{"compound": "Cu6Zn6Al", "space_group": "I4/mmm", "system": "(112) face", "method": "r2SCAN", "surface energy per unit area [J/m^2]": 1.36}